| Formula | Case | Theory | Remark | B interstitial migration barrier along [-111] [eV] | B interstitial migration barrier along [1-12] [eV] |
|---|---|---|---|---|---|
| boron interfacial diffusion at the coincidence-lattice interface of Mo(110) against Si₃N₄(0001) in its β phase | lattices matched 15:2 by surface cells, in-plane rotation 19.5°, Si₃N₄ lattice strained to fit by 3.6% and 1.5% | DFT-r2SCAN | this method missed its lab check; an idealized interface; some host atoms leave their sites in the lowest form | 2.25 | 1.97 |